compound; system; functional; remark; quadrupole coupling C_Q of ¹¹⁵In [MHz]
amorphous InGaZnO4 of low density (5.24 g/cm³); In atom (bonded to 5 O at 2.00 to 2.33 Å), defect-free, quenched sample 5; r2SCAN with semicore states; "such values missed their lab check, which had only other elements; a learned potential made the glass"; -354